Cobalt at the gallium position in wurtzite gallium nitride (charge -1, spin 3/2, about C3v symmetry, nucleus: N with 3 Ga at 1.91 Å and 1 Co at 2.03 Å, 2.03 Å from the atom with the most spin, mean of 4 alike) was studied in r²SCAN on HSE06 geometries (remark: in a test radical the isotropic part was over 25% off the all-electron value), where its isotropic ¹⁴N hyperfine coupling a equals 5.98 MHz and its axial ¹⁴N hyperfine coupling b (A∥ = a + 2b) equals 1.03 MHz.
Within ωB97M-V//ωB97X-D3(BJ), gaseous CS2 (name: carbon disulfide) is found to have a change in the cation's energy on relaxing from the neutral's geometry of 0.00 eV.